Simulation summary

C<sub>4</sub>H<sub>12</sub>N<sub>4</sub>O<sub>6</sub> [C2/c] was studied in r2SCAN+rVV10, where its N 2p PDOS per atom integrated over occupied states equals 2.7 and its DOS-weighted average of E − E<sub>VBM</sub> over occupied N 2p states equals -7.29 eV.

Within r2SCAN meta-GGA, Zr5Sb3Se [P63/mcm] is found to have a Se 4p PDOS per atom integrated over occupied states of 4.4 and an occupied Se 4p band center relative to the Fermi level of -5.39 eV.

Within r2SCAN meta-GGA, Pd<sub>3</sub>Co<sub>4</sub> [I4/mmm] is found to have a Co 3d PDOS per atom integrated over occupied states of 7.7, an occupied Co 3d band center relative to the Fermi level of -2.80 eV, a Pd 4d PDOS per atom integrated over occupied states of 9.3 and an occupied Pd 4d band center relative to the Fermi level of -3.21 eV.

AgYO [P4/nmm] was studied in r2SCAN meta-GGA, where its Ag 4d PDOS per atom integrated over occupied states equals 9.8, its occupied Ag 4d band center relative to the Fermi level equals -4.92 eV, its Y 4d PDOS per atom integrated over occupied states equals 1.4, its occupied Y 4d band center relative to the Fermi level equals -4.65 eV, its O 2p PDOS per atom integrated over occupied states equals 4.9 and its occupied O 2p band center relative to the Fermi level equals -5.20 eV.